We ran HISS on a Ge dangling bond (backed by three Ge) near the interface of GeO2 on Ge(001) (1.5 Å into the Ge from interface 2, total charge -1, reaction: Ge-H → bare Ge + H in a nearby bond) (remark: one path at one site in one model; the bonds that change differ from those named; the products have a lower arrangement; not checked against measurements) and found that its energy of the final state relative to the neutral passivated site alone and an electron at the conduction edge of Ge is 1.58 eV.